Task: estimate the rev-vdW-DF2 result for the band of the symmetric N-H stretch of weakly hydrogen-bonded NH2 bonded to Si (6 modes per cell) at the reacting site before the step N-H* + HfBr4 → N-HfBr3* + HBr on β-Si3N4(0001) with 6.0 NH2 and 6.0 NH per nm² (1.5 nm² cell) (remark: not checked against measurements).
Answer: IR band intensity per simulation cell (electric field along the surface normal) 0.3 km/mol

Q: What does DFT (PBEsol) give for the band of the antisymmetric deformation of CH3 bonded to C (2 modes per cell) at the reacting site after the step O-H* + ZnEt2 → O-ZnEt* + C2H6 on amorphous InGaZnO4 with 6.9 OH per nm² (1.2 nm² cell) (remark: such values missed their lab check in r2SCAN+rVV10; one small patch, and a learned potential made the glass; the product may have lower forms)?
A: The intensity-weighted band centre (harmonic) is 1424 cm^-1.

Q: What does DFT (PBEsol) give for (La, Mo) co-doped monoclinic HfO2 (P21/c) with 12.5% La and 6.25% Mo on the cation sites (stress-free, Hf26La4Mo2O64 SQS supercell, one configuration) (remark: the monoclinic phase is strongly distorted)?
A: The average low-frequency dielectric constant at constant strain is 28.1, the minimum principal value of the static relative permittivity tensor at fixed strain is 19.2, the intermediate principal clamped static permittivity ε^S is 31.1 and the largest principal static relative permittivity ε^S is 33.9.

Task: estimate the rev-vdW-DF2 result for the band of the Al-O stretch of OH bonded to Al (one mode per cell) at the reacting site before the step O-H* + SiMe3(NMe2) → O-SiMe3* + HNMe2 on amorphous Al2O3 with 7.2 OH/nm² (in-plane cell area of 1.1 nm²) (remark: one small patch, and a learned potential made the glass).
Answer: mean bond length ⟨r⟩ of the stretching bonds 1.729 Å

Q: What does r²SCAN+rVV10 give for a surface Cl atom (bonded to Ge, and to Mg of the adsorbate; 0.2 Å below the adsorbate-free surface's top heavy atom) beside reacted MgCp2 (turned into C10H10ClMg (with Cl from the slab, on Cl and Si)) on Si0.5Ge0.5(100)-(2×1), with one Cl on each dimer atom (coverage 0.82 per nm²) (remark: one random arrangement of the alloy; other products may be lower)?
A: The d(Cl–Ge) is 2.24 Å and the length of the Cl-Mg bond to the adsorbed species is 2.58 Å.

Q: What does r²SCAN-D4/SMD//B3LYP-D4 give for the aqueous SiF3-OSiH3 + OH⁻ reaction (Si–O cleavage, SiO2 cluster model) (extra explicit waters: 4, etchant: 1 M, mechanism: associative) (remark: this method missed its lab check)?
A: The Gibbs free energy barrier at 25 °C (largest rise from the reactants or any preceding minimum) is 55.8 kJ mol⁻¹ and the log10 of the Eyring rate constant per bond (s⁻¹) at 25 °C and 1 M etchant is 3.0.

Q: What does LAK + defect scattering theory give for C at a vacancy of Pd near Pd on Al's site in Pd2Al3 in P-3m1, No. 164 (one Al(2d) atom replaced) (remark: not checked against measurements; less reliable, as a host atom has left its site)?
A: The direction-averaged residual resistivity per atomic percent in the dilute limit is 43.9 μΩ cm per at.%.

Task: estimate the harmonic transition-state theory on RPBE//rev-vdW-DF2 result for SiH2Cl2* → SiH2Cl* + Cl* on Si-terminated C54-TiSi2(111) with preadsorbed N(CH3)2 at 3.7 nm⁻² (in-plane cell area 1.36 nm²) (remark: the layer rearranges into a higher form than its reference, and a lower one may exist; any barrier to entering the layer is left out).
Answer: log10 of the probability of reaction per impinging gas molecule at 300 °C, provided the layer does not block it -21.8

Task: estimate the rev-vdW-DF2 result for the reaction Al(dmap)* → Al* + dmap* on Al-terminated NiAl(100) (dmap: 1-dimethylamino-2-propoxide) (remark: DFT didn't follow the whole path).
Answer: Al-O separation at the saddle point for the dissociating bond 2.60 Å, ν‡ (magnitude of the imaginary frequency, fixed slab) 120 cm^-1 and ΔE_ZPE‡ for the forward reaction -0.05 eV

Task: estimate the LAK on r²SCAN geometries result for Si3Ge (P-4m2) with V on 2.08% of the Si sites (7.5×10²⁰ cm⁻³) (ordered alloy, periodic array of neutral dopants, site beside 2 Si and 2 Ge, at the undoped r2SCAN lattice, site symmetry mm2, no spin-orbit coupling) (remark: not checked against measurements; another form is close in energy, and other methods may prefer it).
Answer: calculated majority-spin in-gap impurity band centroid above the valence band edge 0.54 eV, calculated lowest energy of the dopant-induced majority-spin band in the gap, referenced to the top of the valence band 0.43 eV, calculated upper limit of the majority-spin band of impurity gap states above the valence-band maximum (VBM) 0.60 eV, in-gap impurity band filling (majority spin) 0.0 %, V site-projected character of the majority-spin impurity band (IB) within the bandgap 86 % and total projected weight on V's neighbors of the in-gap impurity states in the majority spin channel 3 %

Task: estimate the r2SCAN meta-GGA result for Mo-doped MgZnO2 (Pmc2₁), 6.25% Mo_Mg, 1.3×10²¹ cm⁻³ (ordered alloy, periodic array of neutral dopants, at the undoped r2SCAN lattice, site symmetry 1, no spin-orbit coupling) (remark: not checked against measurements; another form is close in energy, and other methods may prefer it).
Answer: calculated majority-spin in-gap impurity band centroid above the valence band edge 1.80 eV, calculated lowest energy of the dopant-induced majority-spin band in the gap, referenced to the top of the valence band 1.71 eV, calculated upper limit of the majority-spin band of impurity gap states above the valence-band maximum (VBM) 1.91 eV, in-gap impurity band filling (majority spin) 100 %, Mo site-projected character of the majority-spin impurity band (IB) within the bandgap 76 % and total projected weight on Mo's neighbors of the in-gap impurity states in the majority spin channel 17 %

Task: estimate the HSE06 hybrid DFT result for the sulfur-vacancy pair (S_O–Va_O) in baddeleyite-type HfO2 (charge +1, spin 1/2, on the O site with 3 Hf at a mean 2.08 Å and the O site with 3 Hf at a mean 2.08 Å, about C1 symmetry, nucleus: Hf with 6 O at 2.04 to 2.22 Å, with the most spin).
Answer: spin-up minus spin-down electron count in the atom's Voronoi cell 0.229 electrons, atomic s spin population ρs (PAW sphere) 0.003 electrons, p contribution to the site's PAW-sphere spin magnetisation 0.007 electrons and d-projected spin magnetization within the atom's PAW sphere 0.111 electrons

Q: What does optB88-vdW//rev-vdW-DF2 give for the reaction Ru(chd)(CO)3* → Ru(chd)(CO)2* + CO* on Al/Ru-terminated RuAl(110) (chd: 1,3-cyclohexadiene) (remark: the same calculation in rev-vdW-DF2 missed its lab check; the barrier may be too low, as DFT didn't follow the whole path)?
A: The Ea from the adsorbed reactant is 0.22 eV and the saddle-point energy with respect to the gaseous reactant is -3.32 eV.

Q: What does RPBE on rescaled rev-vdW-DF2 geometries give for the Mo(100) slab with a single H-for-Mo substitution at 3.0 Å depth (side-of-vacancy site for H, vacancy formation energy included) (remark: the same calculation in rev-vdW-DF2 missed its lab check on pure metals)?
A: The substitution energy of H for Mo, H from gaseous ½ H2, Mo returned to solid Mo is 2.26 eV and the segregation energy relative to the equivalent site 4.6 Å below the surface (negative if this site is favored) is -0.66 eV.

Q: What does RPBE//rev-vdW-DF2 give for the reaction Sc(Me-amd)3(g) + 3 [Al(CH3)2Cl]2(g) → Al3Sc(s) + 3 Al(CH3)Cl2(g) + 3 CH3CHNCH3(g) + 9/2 C2H4(g) + 3 HCN(g) + 6 H2(g) (Me-amd: N,N'-dimethylacetamidinate) (remark: this method missed its lab check, putting depositions too far uphill)?
A: The ΔG at 300 °C with each gas at 1 bar is 0.48 eV and the ΔG at 400 °C with each gas at 1 bar is -1.59 eV.

Q: What does DFT-LDA give for wurtzite ZnO with 4.17% Li on the cation sublattice compensated by V_O on 2.08% of O sites (stress-free, Zn46Li2O47 SQS supercell, one configuration) (remark: not checked against measurements)?
A: The static dielectric constant perpendicular to c at fixed strain is 9.14 and the c-axis static dielectric constant, strain-clamped is 9.94.

Task: estimate the dielectric-dependent r²SCAN hybrid on r²SCAN geometries result for Ge_Al at the perfect basal screw dislocation in AlN in P6_3mc, No. 186 (Burgers vector 1/3⟨11-20⟩, line along ⟨11-20⟩, core structure: shuffle set, in the middle of a six-membered ring, one defect per 12.4 Å of line) (remark: the same calculation in r2SCAN missed its lab check in Si).
Answer: binding energy to the dislocation in charge state +1 (positive = attractive) 0.13 eV

Task: estimate the harmonic transition-state theory on r²SCAN+rVV10//rev-vdW-DF2 result for SiH2I2* → SiH2I* + I* on the Si-terminated NiSi2(111) surface with 5.2 CH2CHCH2/nm² preadsorbed (in-plane cell area 1.15 nm²) (remark: the same calculation in rev-vdW-DF2 missed its lab check on clean surfaces' barriers; the layer has a lower arrangement that the search missed; the barrier may be too high, as the path starts above the reactants' lowest state; the surface itself rearranges; the layer rearranges into a higher form than its reference, and a lower one may exist; the search may have missed a lower arrangement of the layer; only an estimate, as no saddle converged).
Answer: log10 of the probability of reaction per impinging gas molecule at 300 °C, provided the layer does not block it -15.4

Q: What does ωB97M-V//r²SCAN+rVV10 give for hexafluoroacetylacetone (enol) adsorbed on fluorinated anatase TiO2(101), with 5.2 terminal F and 5.2 bridging F per nm² (coverage 0.86 per nm², intact) (remark: not checked against measurements)?
A: The adsorption energy E_ads (negative = exothermic) is -0.54 eV.

Q: What does r2SCAN meta-GGA give for the boron-hydrogen pair (B_N–H_i) in h-BN in P6_3/mmc, No. 194 (at the measured lattice, charge 0, Cs symmetry, atom: the defect's H, with 2 B as neighbours)?
A: The Einstein wavenumber ν̃_E in the stiffest direction with the remaining atoms held fixed is 2267 cm^-1, the middle principal Einstein frequency of the atom with the rest of the lattice held fixed is 1404 cm^-1 and the lowest vibrational wavenumber from the single-atom partial Hessian (all other atoms frozen) is 755 cm^-1.

Q: What does RPBE give for Bi_5/TiC(100) (clean surface) (most stable structure located, not reacted with the substrate) (remark: the same calculation in r2SCAN+rVV10 missed its lab check; a larger cell may hold a lower, longer shape)?
A: The Eb = [n E_adatom/slab − E_cluster/slab − (n − 1) E_slab]/n is 0.54 eV, the energy to remove one atom from the cluster as an isolated adatom is 0.58 eV, the energy released per atom on forming the adsorbed cluster from free gas-phase atoms (positive if exothermic) is 2.20 eV and the splitting energy into 3-atom + 2-atom adsorbed clusters is 0.17 eV.

Task: estimate the r²SCAN+rVV10 result for the etch step (*Si)2(*SiBr)SiBr + MeOH(g) → (*Si)2(*SiBr)Si(OCH3) + HBr(g) (MeOH replacing Br) on Si(100)-(2×1), with one Br on each dimer atom (1.18 nm² cell).
Answer: shift in the out-of-plane dipole per cell relative to the pre-step surface (positive toward vacuum, after reaction and loss of any volatile product) 0.15 e Å

Q: What does r2SCAN meta-GGA give for the Cu-O pair (Cu on Ru's site and interstitial O) in Ru in P63/mmc (96-site supercell, 2.83 Å apart, sharing 3 host neighbours, O beside 4 Ru) (remark: not checked against measurements; the interaction reaches far, so further shells and periodic images may matter; may not be converged with the k-mesh)?
A: The E_bind (> 0 attractive, < 0 repulsive) is 0.020 eV.

Q: What does r2SCAN meta-GGA give for an ordered alloy with nitrogen at a site fraction x = 1/8 on the phosphorus sublattice of InP in F-43m, No. 216 (charge-neutral In8P7N cell with F-43m symmetry, under [111] uniaxial tensile stress, remaining stresses zero)?
A: The separation of the indium–nitrogen neighbours most extended by the load at 10% applied tensile strain is 2.587 Å.